{"compound": "Zn3STe2", "space_group": "P3m1", "method": "GW (G0W0 from PBE)", "calculated min. direct gap [eV]": 1.217}
{"compound": "Ti₂S", "space_group": "P6₃/mmc", "method": "GGA-PBEsol", "electronic DOS in a window of about ±0.2 eV centered on the Fermi energy [states/eV per atom]": 0.702, "modulus of rigidity (Hill average) [GPa]": 74.32, "modulus of elasticity (Hill average) [GPa]": 188.6, "single-crystal elastic constant C11 [GPa]": 197.2, "single-crystal elastic constant C12 [GPa]": 87.15, "single-crystal elastic constant C13 [GPa]": 96.72}
{"compound": "Cd₃Zn₅S₆Te₂", "space_group": "P3m1", "method": "SevenNet-0+D3(BJ) (machine-learned potential)", "remark": "without LO-TO splitting", "highest phonon wavenumber at q = 0 (without LO–TO splitting) [1/cm]": 306}
{"compound": "La₂NiS₄", "space_group": "Fmmm", "method": "HSE", "net magnetization [μB per atom]": 0.00}
{"compound": "Rb₄AgH₅", "space_group": "R3̄m", "method": "r²SCAN", "volume per atom [Å³/atom]": 21.9}
{"compound": "ZrNiSi₃", "space_group": "P2/m", "method": "GGA-PBEsol", "mean distance d_avg of the 14 nearest atoms from the Zr site [angstrom]": 2.935}
{"compound": "Sc₂CoAgAl₄", "space_group": "Amm2", "method": "SevenNet-0 (machine-learned potential)", "volume per atom [Å³/atom]": 17.1}
{"compound": "silicon carbide", "space_group": "P3m1", "method": "WC", "electronic DOS in a window of about ±0.2 eV centered on the Fermi energy [states/eV per atom]": 0.193}